Calculated properties

amorphous Al2O3 with 7.2 OH per nm², Al atom (bonded to 3 N, and to O of the surface) of intact adsorbed Al(NMe2)3, coverage 0.90 per nm² by PBEsol ΔSCF on r2SCAN+rVV10 geometries (remark: its lab check passed, but had no case like this; one small patch, and a learned potential made the glass; the surface is metastable, as it has a lower form; its calibration, in a metal, may not carry over; at best metastable, as a reacted form is lower; a bond of the surface opens) -> core-level Al 2p3/2 binding energy (from the vacuum level of the adsorbate-free surface, calibrated to one measured line) 78.66 eV